Within rev-vdW-DF2, splitting of Zn(C2H5)2* into Zn(C2H5)* and C2H5* on the (0001) face of ruthenium with preadsorbed zinc at 15.7 × 10¹⁴ cm⁻² (1.02 nm² cell) (remark: this method missed its lab check on clean surfaces' barriers; the clean surface's value is doubtful) is found to have a change in transition-state energy from the clean surface, with both energies relative to the gas of 0.85 eV.